DFT results

formula; symmetry; theory; result
Co2CuF9; C2; r2SCAN+U shifted to the HSE06 gap; "refractive index extrapolated to infinite wavelength 1.78; electronic contribution to the dielectric constant 3.16; real refractive index (589 nm) 1.88; birefringence in the long-wavelength limit 0.032; 589 nm birefringence 0.035; Abbe number (νd) 9.0"
Zn2Pd3Si; Cmmm; r²SCAN; DOS(EF) 0.34 per eV per atom
KYbB4H16; C2/c; r²SCAN; "electron DOS mass mde 27 m_0; Nc at 300 K 3.5e+21 per cm³; valence-band density-of-states effective mass 24 m_0; effective DOS Nv (T = 300 K) 3e+21 per cm³; separation of the two highest valence bands in the VBM spin channel 0.00 eV"
MgSr2AsP; Cmc21; r2SCAN+rVV10; "shortest Mg–P bond length 2.57 Å; shortest Mg–As bond length 2.76 Å; shortest Sr–P bond length 2.98 Å"